DFT results

Task: estimate the SevenNet-l3i5 (machine-learned potential) result for Ga4PAsSb2 (Pm) (+2.4% uniaxial deformation along [100]).
Answer: cell volume per atom 26 Å³/atom

Q: What does GGA-PBEsol give for TiO2 (C222_1)?
A: The computed band gap is 3.2 eV.
As measured, TiO2 (phase not stated) has a band gap of 3.0 eV (298 K).